{"compound": "monoclinic O2Zr", "space_group": "No. 14", "system": "chlorine-calcium pair (ClO–CaZr), charge -2, spin 1/2, on the O site with 3 Zr at a mean 2.09 Å, about C1 symmetry, nucleus: Zr with 6 O at 2.05 to 2.29 Å and 1 Cl at 2.47 Å, with the most spin", "method": "DD-PBE0 on HSE06 geometries", "remark": "not checked against measurements", "CQ(⁹¹Zr) [MHz]": 29.1}